First-principles data

WAg3 [Fm-3m, #225] was studied in SevenNet-0 (machine-learned potential) (remark: doubtful: the cell and its end members may not have kept one structure), where its mixing enthalpy (reference states: W and Ag, both in space group Im-3m) equals 796.3 meV/atom.